DFT results

- Ga3Al2P2Sb3 (R3m), +2.25% shear strain between [11-20] and [1-100]: r²SCAN lowest zone-centre optic mode frequency (negative when imaginary) 37.68 cm⁻¹
- hexagonal ScC2 (P6/mmm, no. 191): PET-OMAD-S (machine-learned potential) (remark: doubtful: it relaxed to a cell whose proportions differ from the given one's by over 8%) lowest zone-centre optic mode frequency (negative when imaginary) 303.8 cm⁻¹
- orthorhombic SrCu3O4 (Cmmm, no. 65): MACE-MPA-0 (machine-learned potential) lowest zone-centre optic mode frequency (negative when imaginary) 92.81 cm⁻¹
- rhombohedral NiSnO3 (nickel stannate) (R-3, no. 148), uniaxial strain ∥ [11-20]: -2.25%: PBEsol lowest zone-centre optic mode frequency (negative when imaginary) 139.0 cm⁻¹
- orthorhombic Ti2Si3C5 (Imm2, no. 44): r²SCAN lowest zone-centre optic mode frequency (negative when imaginary) 169.6 cm⁻¹
- rhombohedral HfTeH2 (R3m, no. 160): HISS lowest zone-centre optic mode frequency (negative when imaginary) 144.8 cm⁻¹
- orthorhombic ordered CaSe0.8Te0.2 (Immm, no. 71): PET-OMat-S+D3(BJ) (machine-learned potential) lowest zone-centre optic mode frequency (negative when imaginary) 65.94 cm⁻¹
- monoclinic Ta2NbCN2 (Pm, no. 6), +1.5% shear, axes [100] and [010]: PET-OMat-S (machine-learned potential) lowest zone-centre optic mode frequency (negative when imaginary) 141.9 cm⁻¹
- Ca2CuO3 (Immm), +2% biaxial strain in the (100) plane, other dimensions held: PBEsol lowest zone-centre optic mode frequency (negative when imaginary) 154.9 cm⁻¹
- h-boron nitride, uniaxial strain ∥ [11-20]: +0.5%: GFN1-xTB (tight binding) lowest zone-centre optic mode frequency (negative when imaginary) 10.98 cm⁻¹
- rhombohedral SnSb2S2Te2 (R3m, no. 160): r2SCAN+rVV10 lowest zone-centre optic mode frequency (negative when imaginary) 22.36 cm⁻¹
- alpha-arsenic telluride (C2/m, no. 12), -4.5% [001] uniaxial strain, lateral dimensions fixed: SevenNet-l3i5+D3(BJ) (machine-learned potential) lowest zone-centre optic mode frequency (negative when imaginary) 35.12 cm⁻¹